Calculated properties

With transition-state theory on optB88-vdW//r²SCAN+rVV10, we obtain for the reaction C5H10F3OSi* + H* → C5H11F3OSi at a full inhibitor layer of (dimethylamino)dimethyl(3,3,3-trifluoropropyl)silane (bound by SiMe2(C2H4CF3)(NMe2) + H* → SiC5H10F3* + C2H7N; 1.8 per nm²) on amorphous Al2O3 with 7.2 OH per nm² (1.11 nm² cell) (remark: r2SCAN+rVV10 missed its lab check on layers' densities and losses; one patch of a glass that a learned potential made; the slab has a lower form) an Arrhenius activation energy E_a,f of the forward step, T = 250 °C of 1.21 eV, a log10 of the forward rate coefficient in s⁻¹ at 250 °C of 0.8, an Arrhenius activation energy of the gaseous product's desorption step, 250 °C of 1.47 eV and a lg(k_des/s⁻¹) for gaseous product desorption, T = 250 °C of 5.5.
Calculations on B on Be's site in wurtzite BeO (P63mc) (charge -1, B relaxed off the site, no free-carrier scattering, 1e20 defects/cm³) with r²SCAN + T-matrix and Boltzmann transport (remark: this method missed its lab check on dopants that give free carriers) yield a ⟨τ_ph-def⁻¹⟩ at 3 THz (mass difference only) of 0.0019 ns⁻¹, a ⟨τ_ph-def⁻¹⟩ at 4 THz (mass difference only) of 0.0062 ns⁻¹, a ⟨τ_ph-def⁻¹⟩ at 6 THz (mass difference only) of 0.035 ns⁻¹, a ⟨τ_ph-def⁻¹⟩ at 8 THz (mass difference only) of 0.13 ns⁻¹, a ⟨τ_ph-def⁻¹⟩ at 12 THz (mass difference only) of 1.1 ns⁻¹ and a ⟨τ_ph-def⁻¹⟩ at 16 THz (mass difference only) of 1.2 ns⁻¹.
With r²SCAN on r²SCAN+rVV10 geometries, we obtain for a C atom (bonded to 3 H and Al; C-Al 1.95 Å) of intact adsorbed AlMe2(OiPr) on dried amorphous SiO2 surface with strained, exposed Si and a free OH density of 1.4 nm⁻² (coverage 0.69 per nm²) (remark: one small patch, and a learned potential made the glass; the surface is metastable, as it has a lower form; at best metastable, as a reacted form is lower) an initial-state Bader charge of C (no core hole) of -0.61 e, a Bader charge on C in the core-hole state, including the charge of the hole of -1.34 e and an adsorbate's uptake of Bader electrons in response to core ionisation (overstates the charge transfer) of 0.07.
Calculations on gaseous SeBr(NH2) (name: amidobromoselenium) with r²SCAN-D4//ωB97X-D3(BJ) (remark: not checked against measurements) yield an ionization energy without geometry relaxation of 8.72 eV, an adiabatic IP of 8.47 eV, a vertical electron affinity of 0.28 eV, an EA_ad (anion is a loosely bound fragment complex) of 1.87 eV and a VDE of the anion (dissociated into weakly bound fragments) of 3.61 eV.
With r2SCAN meta-GGA, we obtain for Rh on W's site in amorphous W39Si23N38 (mean over sites) (remark: not checked against measurements; a learned potential made the glass) an E_sub (vs. bulk Rh and bulk W) of -0.54 eV.
Calculations on the reactant complex of the gas-phase reaction MoOF4 + Si(OH)(CH3)(OSiH3)2 → MoO(OSi(CH3)(OSiH3)2)F3 + HF (singlet; second reactant: a molecular model of a silanol beside a methyl; surface modeled: a low-k organosilicate) with PW6B95-D3(BJ)//ωB97X-D3(BJ) (remark: not checked against measurements) yield a relative enthalpy ΔH at 298 K (isolated reactants taken as zero) of -77.3 kJ/mol.
With ωB97X-D3(BJ), we obtain for gaseous CuBr2⁻ (singlet, anion of: copper dibromide) a q_Hirshfeld(Cu) of 0.10 e and a Hirshfeld net atomic charge on each bromine of -0.55 e.
Calculations on W at an interstitial site (W_i) in cubic BP with r²SCAN with HSE06 band edges (remark: a lower state may be missing) yield a ZPL (e⁻ capture at q = +1) of 1.16 eV.